- tetragonal Ba2ZnGa in P4/mmm: hybrid DFT (HSE06) calculated band-gap energy 0.00 eV
- monoclinic V2MoTe6 in C2/m, -0.75% uniaxial strain along [010]: rVV10 (remark: without LO-TO splitting) ω_max(Γ) 301 cm-1
- cubic NbVMo2 in Fm-3m: OFR2 N(E) within ~0.2 eV of E_F 0.671 states/eV per atom, ⟨v_F⟩ 6.677 10⁵ m/s
- tetragonal CaRhNiSi2 in I-4m2, -1.2% uniaxial strain along [110]: hybrid DFT (HSE06) average volume per atom 15.7 Å³/atom